Computed values

Calculations on hydrogen interstitial defect in a-In-Sn-O, In/Sn = 9/1 (153-atom supercell, sample 1) with r2SCAN + transition-state theory (remark: a learned potential made the glass; the activation energy is too high, to judge by measurements on In-Ga-Zn oxides) yield an Arrhenius activation energy of the defect diffusivity (q = +1, 100–400 °C) of 1.16 eV and a base-10 logarithm of the diffusivity prefactor D_0 in cm²/s in the +1 charge state, 100–400 °C of -2.2. With r2SCAN molecular dynamics, we obtain for the recoil ejection of MoF from the surface of (100)-oriented molybdenum with 7.6 × 10¹⁴ fluorine atoms/cm² added to its bare surface (MoF kicked as a unit along the outward surface normal, shared ligands included, bound by 9 Mo-Mo, 1 Mo-F and 1 F-Mo bonds, Mo 1.52 Å below the topmost atom, 0.79 nm² supercell, T = 0 K, one 8.575 eV recoil trajectory) a PE gain (t = 15.12 fs) of 1.75 eV, a PE gain (t = 32.21 fs) of 3.15 eV, a PE gain (t = 51.55 fs) of 4.69 eV, a PE gain (t = 74.42 fs) of 5.34 eV, a PE gain (t = 100.57 fs) of 5.95 eV and a PE gain (t = 129.99 fs) of 6.44 eV. Calculations on solute Ta atoms in hexagonal MoC (space group P-6m2) (chemical-potential range limited by precipitation of the pure elements or by vacancies forming spontaneously, without other compounds as competing phases) with optB86b-vdW on r2SCAN geometries (remark: the same calculation in r2SCAN missed its lab check) yield a Mo-rich equilibrium activation enthalpy of diffusion via V_Mo, with its most stable site as the zero of energy of 8.99 eV and an equilibrium activation energy for diffusion by the Mo vacancy mechanism, relative to its most stable site (C-rich limit) of 8.54 eV. With r²SCAN, we obtain for O diffusion along the coincidence interface of Rh(111) with TiN(001) (16:11 coincidence cell, rotation angle 4.3°, TiN strained by 2.4% and -0.8%) (remark: this method missed its lab check; an idealized interface) a relative stability of substitutional O (energy above the lowest-energy O state there) of 0.00 eV and a ΔE(O_i) relative to the most stable O state there of 0.15 eV. Calculations on a Zn atom (bonded to 4 O; 3.83 Å from the defect) at interstitial H (charge +1; as a hydroxyl; nearest metals In at 2.6 Å, In at 2.7 Å, In at 2.8 Å, Zn at 3.0 Å and In at 3.1 Å) in amorphous InZnO_x (In/Zn = 1/1) with HSE06 on r2SCAN geometries (remark: such values missed their lab check; a learned potential made the glass) yield a nuclear quadrupole coupling constant C_Q of ⁶⁷Zn of -27.3 MHz. With HISS, we obtain for antisite C on the Si sublattice paired with a Cl substitutional on C in 4H-SiC (on the hexagonal site of C and the quasi-cubic site of Si, magnetic moment 1 μB at charge +2 and 0 μB at charge +1, metastable configuration at charge +2) (remark: such values missed their lab check) a free-to-bound emission linewidth at 0 K (electron capture in charge state +2) of 0.37 eV and an emission FWHM at 0 K for hole capture in charge state +1 of 0.62 eV. With r²SCAN, we obtain for the metal with the most spin at an O vacancy holding one H (charge 0; with one electron trapped on metals) in amorphous indium gallium zinc oxide with an atomic ratio of In:Ga:Zn = 1:3:6 (remark: not checked against measurements; a learned potential made the glass; this method's Ga and In couplings were 30 to 70% too small in two measured radicals; the isotropic part lacks core polarization; such forms are almost never the stable ones; most sites may ionize in a larger cell) an isotropic ¹¹⁵In hyperfine coupling, mean over 4 sites where that is In of 5262 MHz, an isotropic part of the ¹¹⁵In hyperfine tensor (lowest across 4 sites where the atom concerned is In) of 4137 MHz, a Fermi-contact term of the ¹¹⁵In hyperfine interaction (highest value among 4 sites where that atom is In) of 6538 MHz and a ¹¹⁵In isotropic hyperfine constant a_iso, 1σ over 4 sites where that metal is In of 1126 MHz. With HISS, we obtain for a Si dangling bond (backed by two Si and one O) with added SH near the interface of La-doped HfO2/SiO2 on Si(001) (interface 4 (lower Si(001) face in contact with SiO2), 0.4 Å into the Si) (remark: one site in one model; shallow levels aren't counted; a lower structure may be missing; its depth differs with its charge) a stable charge state throughout the Si band gap of 0.00 e. With HSE06-D3(BJ)//r2SCAN+rVV10, we obtain for the reaction O-H* + O-ZnEt* → (O)2Zn* + C2H6 (later ligand exchange; following O-H* + ZnEt2 → O-ZnEt* + C2H6; the grafted Zn is bonded to two O of the surface) on a-InGaZnO4 with 6.9 OH/nm² (cell cross-section 1.16 nm² parallel to the surface) (remark: not checked against measurements; one patch of a glass that a learned potential made) an overall reaction energy to separated products, best site found of 0.64 eV. Calculations on the surface reaction SiHCl3* → SiCl3* + H* over Si-terminated CoSi2(111) with a preadsorbed ethylcyclopentadienyl density of 3.4 per nm² (1.49 nm² of surface per periodic cell) with rev-vdW-DF2 (remark: this method missed its lab check on clean surfaces' barriers; the layer has a lower arrangement that the search missed; the barrier may be too high, as the path starts above the reactants' lowest state; the layer rearranges into a higher form than its reference, and a lower one may exist; the barrier may be too low, as DFT didn't follow the whole path) yield an activation barrier relative to the adsorbed reactant of 2.26 eV and a transition-state energy relative to the gas-phase reactant of 1.84 eV. Calculations on Cl substituting for Si at the coincidence interface of B20 CoSi(001) with TiN(001) (substituting for Si 1.3 Å from the interface plane, one solute atom per 0.77 nm², matched at 4:9 surface cells, rotated by 0°, TiN strained by -2.4% and -2.4%) with r²SCAN (remark: not checked against measurements; an idealized interface, with no sites tried inside the TiN; r2SCAN probably overstates its magnetism; the host has moments that may be an artifact; the interface was relaxed in a higher electronic state) yield a solute segregation energy, referenced to a substitutional site in bulk CoSi (negative values favour segregation) of -2.89 eV. Calculations on the reaction SiC(CH3)(NCH3)2* → Me-amd* + Si* on Ni/Si-terminated NiSi(010) (axes b < a < c) (Me-amd: N,N'-dimethylacetamidinate) with RPBE//rev-vdW-DF2 (remark: not checked against measurements; the surface itself rearranges; a pose that displaces a surface atom is lower) yield a reaction energy at infinite separation of the adsorbed species of -1.25 eV. Calculations on an ordered monolayer of the amine C6H7N (R-NH2 → RNH2*, R = phenyl) on clean Pd(111) single-crystal surface (molecules packed at 5.09 per nm², 2 to a cell) with rev-vdW-DF2 (remark: this kind of calculation missed its lab check; r2SCAN+rVV10's magnetism here may be an artefact; such tilts were far too large; not every molecule is bonded to the surface; without spin, though the layer may be magnetic) yield an average chain tilt angle with respect to the surface normal of 43 °. Calculations on a Zn atom (bonded to 4 O; 2.37 Å from the defect) at interstitial H (charge +1; as a hydroxyl; nearest metals Zn at 2.4 Å, Zn at 2.4 Å, Zn at 2.5 Å, Zn at 2.6 Å and In at 2.6 Å) in amorphous InZnO_x (In/Zn = 1/2) with r²SCAN (remark: not checked against measurements; a learned potential made the glass; without the cell's charged background, about 0.2 eV higher per unit of positive charge; with the core hole its sign may differ) yield an initial-state contribution to the Zn 1s binding energy shift from the average over Zn atoms in the defect-free film of 0.08 eV and an initial-state Zn 1s core-level binding energy shift relative to the same atom in the defect-free structure of 0.13 eV. Calculations on one S atom on isolated single-layer graphene with a 6-atom vacancy of one ring with r2SCAN+rVV10 (remark: not checked against measurements; roughly relaxed, and needn't be a minimum or a saddle) yield an energy at the narrowest point of the widest pore, relative to the free atom of -3.40 eV. Calculations on a Ta substitutional on Si in orthorhombic TiSi2 (space group Cmcm) (lowest-energy inequivalent site) with r²SCAN (remark: not checked against measurements) yield a solution energy of Ta relative to bulk Ta and bulk Si of 1.13 eV.